With r2SCAN+rVV10, we obtain for orthorhombic K2SiAs2 (Ibam) an elongation of the equilibrium crystal habit of 1.58, a flatness of the crystal's equilibrium form of 1.16, a dominant facet family's share of the equilibrium crystal shape (ECS) area of 31 %, a ⟨γ⟩_Wulff of 0.374 J/m², an E_f of a 5 nm nanoparticle of -0.492 eV/atom and an equilibrium morphology sphericity of 0.89. With r2SCAN meta-GGA, we obtain for ScSiO (P4/nmm) an elongation of the equilibrium crystal habit of 1.1, a flatness of the crystal's equilibrium form of 1, a ⟨γ⟩_Wulff of 0.97 J/m², an E_f of a 5 nm nanoparticle of -2.077 eV/atom, an equilibrium morphology sphericity of 0.90 and a proportion of the equilibrium crystal habit covered by {001} faces of 0.0 %. Calculations on tetragonal K4HfSe4 (P42/nmc) with r2SCAN+rVV10 yield an elongation of the equilibrium crystal habit of 1.92, a flatness of the crystal's equilibrium form of 1, a dominant facet family's share of the equilibrium crystal shape (ECS) area of 73 %, a ⟨γ⟩_Wulff of 0.26 J/m², an E_f of a 5 nm nanoparticle of -1.418 eV/atom and an equilibrium morphology sphericity of 0.83. With r2SCAN+U, we obtain for monoclinic CuTaO3 (C2/m) an elongation of the equilibrium crystal habit of 1.12, a flatness of the crystal's equilibrium form of 1.06, a dominant facet family's share of the equilibrium crystal shape (ECS) area of 34 %, a ⟨γ⟩_Wulff of 0.78 J/m², an E_f of a 5 nm nanoparticle of -2.293 eV/atom and an equilibrium morphology sphericity of 0.907. Calculations on orthorhombic La2SnSb (Cmcm) with r2SCAN+rVV10 yield an elongation of the equilibrium crystal habit of 1.04, a flatness of the crystal's equilibrium form of 1.017, a dominant facet family's share of the equilibrium crystal shape (ECS) area of 66 %, a ⟨γ⟩_Wulff of 0.78 J/m² and an E_f of a 5 nm nanoparticle of -0.987 eV/atom. With r2SCAN+rVV10, we obtain for orthorhombic Sc4Sb3Se (Cmmm) an elongation of the equilibrium crystal habit of 1.07, a flatness of the crystal's equilibrium form of 1.002, a ⟨γ⟩_Wulff of 0.69 J/m², an E_f of a 5 nm nanoparticle of -1.154 eV/atom and an equilibrium morphology sphericity of 0.81. Calculations on Mn2Ru4GaGe (R-3m) with r2SCAN meta-GGA yield an elongation of the equilibrium crystal habit of 1.01, a flatness of the crystal's equilibrium form of 1, a dominant facet family's share of the equilibrium crystal shape (ECS) area of 37 %, a ⟨γ⟩_Wulff of 2.41 J/m², an E_f of a 5 nm nanoparticle of -0.104 eV/atom and an equilibrium morphology sphericity of 0.95. With r2SCAN meta-GGA, we obtain for KPO2NH (R-3) an elongation of the equilibrium crystal habit of 1, a flatness of the crystal's equilibrium form of 1.17, a dominant facet family's share of the equilibrium crystal shape (ECS) area of 42 %, a ⟨γ⟩_Wulff of 0.37 J/m², an E_f of a 5 nm nanoparticle of -1.649 eV/atom and an equilibrium morphology sphericity of 0.926. With r2SCAN+rVV10, we obtain for monoclinic Ba2Y3S6 (C2/m) an elongation of the equilibrium crystal habit of 1, a flatness of the crystal's equilibrium form of 1.042, a dominant facet family's share of the equilibrium crystal shape (ECS) area of 59 %, a ⟨γ⟩_Wulff of 0.63 J/m² and an E_f of a 5 nm nanoparticle of -2.273 eV/atom. Calculations on tetragonal Ta2S (P4/nmm) with r2SCAN+rVV10 yield an elongation of the equilibrium crystal habit of 1, a flatness of the crystal's equilibrium form of 5.26, a dominant facet family's share of the equilibrium crystal shape (ECS) area of 69 %, a ⟨γ⟩_Wulff of 0.83 J/m², an E_f of a 5 nm nanoparticle of -0.526 eV/atom and an equilibrium morphology sphericity of 0.62. Calculations on BaAg7Cl12 (Im-3) with r2SCAN+rVV10 yield an elongation of the equilibrium crystal habit of 1, a flatness of the crystal's equilibrium form of 1, a ⟨γ⟩_Wulff of 0.342 J/m², an E_f of a 5 nm nanoparticle of -0.928 eV/atom and an equilibrium morphology sphericity of 0.96. Calculations on cubic HgPb7 (Fm-3m) with r2SCAN+rVV10 yield an elongation of the equilibrium crystal habit of 1, a flatness of the crystal's equilibrium form of 1, a ⟨γ⟩_Wulff of 0.499 J/m², an E_f of a 5 nm nanoparticle of 0.122 eV/atom and an equilibrium morphology sphericity of 0.97. Calculations on hexagonal ScCuSi (P-62m) with r2SCAN meta-GGA yield an elongation of the equilibrium crystal habit of 1.02, a flatness of the crystal's equilibrium form of 1, a dominant facet family's share of the equilibrium crystal shape (ECS) area of 51 %, a ⟨γ⟩_Wulff of 1.687 J/m², an E_f of a 5 nm nanoparticle of -0.491 eV/atom and an equilibrium morphology sphericity of 0.95. Calculations on Cs2HgPdBr6 (I4/mmm) with r2SCAN+rVV10 yield an elongation of the equilibrium crystal habit of 1, a flatness of the crystal's equilibrium form of 1.12, a dominant facet family's share of the equilibrium crystal shape (ECS) area of 55 %, a ⟨γ⟩_Wulff of 0.24 J/m², an E_f of a 5 nm nanoparticle of -1.099 eV/atom and an equilibrium morphology sphericity of 0.93. Calculations on Y3HgTe2 (Immm) with r2SCAN+rVV10 yield an elongation of the equilibrium crystal habit of 1.02, a flatness of the crystal's equilibrium form of 1.03, a dominant facet family's share of the equilibrium crystal shape (ECS) area of 49 %, a ⟨γ⟩_Wulff of 0.803 J/m², an E_f of a 5 nm nanoparticle of -1.055 eV/atom and an equilibrium morphology sphericity of 0.85. Calculations on orthorhombic Ge2AsTe3 (Immm) with r2SCAN+rVV10 (remark: with most of the surface rearranged) yield an elongation of the equilibrium crystal habit of 1.05, a flatness of the crystal's equilibrium form of 1.396, a dominant facet family's share of the equilibrium crystal shape (ECS) area of 75 %, a ⟨γ⟩_Wulff of 0.17 J/m², an E_f of a 5 nm nanoparticle of 0.097 eV/atom and an equilibrium morphology sphericity of 0.86. With r2SCAN+U, we obtain for tetragonal CsBa2Cr2F11 (I4/mmm) an elongation of the equilibrium crystal habit of 1.05, a flatness of the crystal's equilibrium form of 1, a dominant facet family's share of the equilibrium crystal shape (ECS) area of 59 %, a ⟨γ⟩_Wulff of 0.41 J/m², an E_f of a 5 nm nanoparticle of -3.501 eV/atom and an equilibrium morphology sphericity of 0.92. With r2SCAN meta-GGA, we obtain for tetragonal MnInAlSe4 (I-4) an elongation of the equilibrium crystal habit of 1.15, a flatness of the crystal's equilibrium form of 1, a ⟨γ⟩_Wulff of 0.51 J/m², an E_f of a 5 nm nanoparticle of -0.785 eV/atom and an equilibrium morphology sphericity of 0.917. Calculations on hexagonal Ti2InC (P63/mmc) with r2SCAN meta-GGA yield an elongation of the equilibrium crystal habit of 1.06, a flatness of the crystal's equilibrium form of 1, a dominant facet family's share of the equilibrium crystal shape (ECS) area of 42.2 %, a ⟨γ⟩_Wulff of 1.95 J/m², an E_f of a 5 nm nanoparticle of -0.558 eV/atom and an equilibrium morphology sphericity of 0.93. Calculations on Zr4GeC2 (Cmcm) with r2SCAN meta-GGA yield an elongation of the equilibrium crystal habit of 1.09, a flatness of the crystal's equilibrium form of 1.01, a dominant facet family's share of the equilibrium crystal shape (ECS) area of 50 %, a ⟨γ⟩_Wulff of 1.869 J/m², an E_f of a 5 nm nanoparticle of -0.654 eV/atom and an equilibrium morphology sphericity of 0.90. Calculations on Co4Si (P-1) with r2SCAN meta-GGA yield an elongation of the equilibrium crystal habit of 1, a flatness of the crystal's equilibrium form of 1.042, a ⟨γ⟩_Wulff of 2.08 J/m² and an E_f of a 5 nm nanoparticle of 0.061 eV/atom. With r2SCAN meta-GGA, we obtain for cubic NbO (Pm-3m) an elongation of the equilibrium crystal habit of 1, a flatness of the crystal's equilibrium form of 1, a dominant facet family's share of the equilibrium crystal shape (ECS) area of 65 %, a ⟨γ⟩_Wulff of 1.81 J/m², an E_f of a 5 nm nanoparticle of -2.029 eV/atom and an equilibrium morphology sphericity of 0.90. With r2SCAN meta-GGA, we obtain for tetragonal YMn4Al8 (I4/mmm) an elongation of the equilibrium crystal habit of 1, a flatness of the crystal's equilibrium form of 1.01, a dominant facet family's share of the equilibrium crystal shape (ECS) area of 25 %, a ⟨γ⟩_Wulff of 1.618 J/m², an E_f of a 5 nm nanoparticle of -0.175 eV/atom and an equilibrium morphology sphericity of 0.97. Calculations on Ag3BiTe4 (C2/m) with r2SCAN+rVV10 yield an elongation of the equilibrium crystal habit of 1.03, a flatness of the crystal's equilibrium form of 1.07, a dominant facet family's share of the equilibrium crystal shape (ECS) area of 35 %, a ⟨γ⟩_Wulff of 0.464 J/m², an E_f of a 5 nm nanoparticle of 0.013 eV/atom and an equilibrium morphology sphericity of 0.94.